Computed values

DFT-HSE06 predicts that V_O with added N near the a-Al2O3/a-InGaZn4O7 interface (0.7 Å deep in a-Al2O3, measured from interface 1) (remark: one site in one model; includes a wider rearrangement of the stack; a lower structure may be missing; not checked against measurements) has a passivation reaction energy at the midgap Fermi level of amorphous InGaZn4O7, chemical potential set by N2 molecules (negative if exothermic) of 3.23 eV and a passivation reaction energy at the midgap Fermi level of amorphous InGaZn4O7, NH3 consumed and 3/2 H2 formed (negative if exothermic) of 4.34 eV.